Crystal & Symmetry & Functional & Volume [Å³/atom] \\
\hline
Zr$_{2}$RuZn & P4/mmm, No. 123 & SCAN+rVV10 & 17.7 \\